DFT results

We ran PBEsol ΔSCF on r²SCAN+rVV10 geometries on an O atom (bonded to H and C; donating an H bond to O) of intact adsorbed acetic acid on bare a-Al2O3 (0.90 nm⁻² coverage) (remark: one small patch, and a learned potential made the glass; at best metastable, as a reacted form is lower) and found that its O 1s binding energy (referenced to the vacuum level of the adsorbate-free surface, calibrated to one measured line) is 539.93 eV and its E_B(O 1s) − E_B(substrate O 1s) is 3.04 eV.

When a surface O atom (bonded to H and Si, and to Al of the adsorbate; donating an H bond to O; level with the adsorbate-free surface's top heavy atom) beside intact adsorbed AlMe2Cl on α-quartz SiO2(10-10) with 7.6 vicinal silanols per nm² (coverage 0.76 per nm²) is calculated with HSE06 ΔSCF on r²SCAN+rVV10 geometries (remark: its lab check passed, but had no case like this), the O 1s binding energy (referenced to the vacuum level of the adsorbate-free surface, calibrated to one measured line) is 539.10 eV and the E_B(O 1s) − E_B(substrate O 1s) is 1.01 eV.

When an O atom (in CH3O3S; bonded to S, and to Ga of the surface) of the adsorbed product of the step OH* + MeSO3H → O3SMe* + H2O on OH-terminated β-Ga2O3(010) with 5.8 terminal and 5.8 bridging hydroxyls per nm² (0.73 nm⁻² coverage) is calculated with r²SCAN ΔSCF on r²SCAN+rVV10 geometries (remark: its lab check passed, but had no case like this; the product may have lower forms), the O 1s binding energy (referenced to the vacuum level of the adsorbate-free surface, calibrated to one measured line) is 537.33 eV, the E_B(O 1s) − E_B(substrate O 1s) is 1.59 eV, the O 1s initial-state shift vs. the substrate line is 0.73 eV and the O 1s final-state shift vs. the substrate line is 0.86 eV.

We ran PBEsol ΔSCF on r²SCAN+rVV10 geometries on a surface O atom (bonded to Hf, and to Hf of the adsorbate; level with the adsorbate-free surface's top heavy atom) beside the adsorbed product of the step O-Hf(C5H5)(NMe2)2* + H2O → O-Hf(C5H5)(NMe2)(OH)* + HNMe2 (earlier: HfCp(NMe2)3 binds at O-H and loses NMe2 as HNMe2) on HfO2 (amorphous, 6.7 surface OH per nm²) (0.84 nm⁻² coverage) (remark: its lab check passed, but had no case like this; one small patch, and a learned potential made the glass; the product may have lower forms) and found that its O 1s binding energy (referenced to the vacuum level of the adsorbate-free surface, calibrated to one measured line) is 534.28 eV and its E_B(O 1s) − E_B(substrate O 1s) is -0.23 eV.

When an O atom (in HO2Ru; bonded to Ru, and to 2 Si of the surface) of reacted RuO4 (split into HORu (with H from the slab, on C) and 3 × O (on Si)) on CH3/Si(111) (1 ML, atop) (0.87 nm⁻² coverage) is calculated with HSE06 ΔSCF on r²SCAN+rVV10 geometries (remark: its lab check passed, but had no case like this; other products may be lower), the O 1s binding energy (referenced to the vacuum level of the adsorbate-free surface, calibrated to one measured line) is 535.81 eV.

When an O atom (in C5HF6O2, which has no bond to the surface; bonded to C; accepting an H bond from N; one of 2 alike) of reacted hexafluoroacetylacetone (enol) (split into C5HF6O2 (with no bond to the surface) and H (on N)) on GaN(0001), with NH2 on three in four of the top Ga atoms and NH3 on the rest (coverage 0.95 per nm²) is calculated with PBEsol ΔSCF on r²SCAN+rVV10 geometries (remark: its lab check passed, but had no case like this; the slab has an unscreened polarization field; the slab's own field lowers the top's lines by roughly 0.2 eV against the substrate's; other products may be lower), the O 1s binding energy (referenced to the vacuum level of the adsorbate-free surface, calibrated to one measured line) is 535.30 eV.

When an O atom (in ClMoO2; bonded to Mo, and to Ti of the surface) of reacted MoO2Cl2 (split into ClMoO2 (on O and Ti) and Cl (on Ti)) on TiO2(110) (rutile, clean surface) (0.87 nm⁻² coverage) is calculated with PBEsol ΔSCF on r²SCAN+rVV10 geometries (remark: its lab check passed, but had no case like this; other products may be lower), the O 1s binding energy (referenced to the vacuum level of the adsorbate-free surface, calibrated to one measured line) is 536.95 eV and the E_B(O 1s) − E_B(substrate O 1s) is 0.84 eV.

We ran RPBE ΔSCF on r²SCAN+rVV10 geometries on an O atom (bonded to C and Ti, and to Si of the surface; one of 2 alike) of intact adsorbed Ti(OiPr)4 on bare NiSi (010) substrate (Pnma axes, b < a, c) (0.44 nm⁻² coverage) (remark: its lab check passed, but had no case like this; the thin slab distorts; the surface is metastable, as it has a lower form; partly dissociated, with a bond stretched by over 18%) and found that its O 1s BE (vs. E_F, one-point calibration to experiment) is 532.17 eV.

We ran HSE06 ΔSCF on r²SCAN+rVV10 geometries on a surface O atom (bonded to 2 Zn, and to Mo of the adsorbate; 1.8 Å below the adsorbate-free surface's top heavy atom) beside intact adsorbed MoO2Cl2 on fluorinated wurtzite ZnO(10-10) with 11.9 F per nm² (0.75 nm⁻² coverage) (remark: its lab check passed, but had no case like this; the surface is metastable, as it has a lower form; partly dissociated, with a bond stretched by over 18%; at best metastable, as a reacted form is lower; a bond of the surface opens) and found that its O 1s binding energy (referenced to the vacuum level of the adsorbate-free surface, calibrated to one measured line) is 537.55 eV and its E_B(O 1s) − E_B(substrate O 1s) is 0.31 eV.

We ran r²SCAN ΔSCF on r²SCAN+rVV10 geometries on a surface O atom (bonded to H and Zr, and to Hf of the adsorbate; 0.5 Å above the adsorbate-free surface's top heavy atom) beside intact adsorbed HfF4 on hydroxylated (-111) face of monoclinic-phase ZrO2 bearing 4.5 bridging OH groups per square nanometer (0.75 nm⁻² coverage) (remark: its lab check passed, but had no case like this; a bond of the surface opens) and found that its O 1s binding energy (referenced to the vacuum level of the adsorbate-free surface, calibrated to one measured line) is 536.81 eV, its E_B(O 1s) − E_B(substrate O 1s) is 2.15 eV, its O 1s initial-state shift vs. the substrate line is 0.85 eV and its O 1s final-state shift vs. the substrate line is 1.30 eV.

When an O atom (bonded to O, and to Co of the surface; one of 2 alike) of intact adsorbed O3 on bare Co(0001) surface (1.19 nm⁻² coverage) is calculated with PBEsol ΔSCF on r²SCAN+rVV10 geometries (remark: at best metastable, as a reacted form is lower), the O 1s BE (vs. E_F, one-point calibration to experiment) is 530.81 eV.

When an O atom (bonded to 2 H, and to Si of the surface) of intact adsorbed H2O on bare β-Si3N4(10-10) (coverage 0.76 per nm²) is calculated with PBEsol ΔSCF on r²SCAN+rVV10 geometries (remark: its lab check passed, but had no case like this; less sure, as electrons probably drifted into a level that the hole pulls down), the O 1s binding energy (referenced to the vacuum level of the adsorbate-free surface, calibrated to one measured line) is 542.84 eV.

We ran RPBE ΔSCF on r²SCAN+rVV10 geometries on an O atom (in ClMoO2; bonded to Mo, and to Ag of the surface) of the adsorbed product of the step MoO2Cl2 → MoO2Cl* + Cl* on bare Ag(111) (coverage 0.87 per nm²) (remark: its lab check passed, but had no case like this; the product may have lower forms) and found that its O 1s BE (vs. E_F, one-point calibration to experiment) is 530.01 eV.

When an O atom (bonded to H, and to 3 W of the surface) of intact adsorbed OH on bare W(110) surface (0.88 nm⁻² coverage) is calculated with r²SCAN ΔSCF on r²SCAN+rVV10 geometries (remark: its lab check passed, but had no case like this), the O 1s BE (vs. E_F, one-point calibration to experiment) is 532.71 eV.

We ran r²SCAN ΔSCF on r²SCAN+rVV10 geometries on a surface O atom (bonded to 2 H and 2 La; donating 2 H bonds to O; 0.3 Å above the adsorbate-free surface's top heavy atom) beside intact adsorbed hexafluoroacetylacetone (enol) on hydroxylated (0001) surface of hexagonal La2O3 with 10.0 OH groups per nm² (0.83 nm⁻² coverage) (remark: its lab check passed, but had no case like this; one of several forms of this termination; the surface is metastable, as it has a lower form; a bond of the surface opens; a little less sure, as it converged slowly) and found that its O 1s binding energy (referenced to the vacuum level of the adsorbate-free surface, calibrated to one measured line) is 536.57 eV.

We ran r²SCAN ΔSCF on r²SCAN+rVV10 geometries on an O atom (in O3Ru; bonded to Ru) of the adsorbed product of the step RuO4 → RuO3* + O* on bare Ir(111) surface (0.98 nm⁻² coverage) (remark: its lab check passed, but had no case like this; the product may have lower forms) and found that its O 1s BE (vs. E_F, one-point calibration to experiment) is 529.28 eV.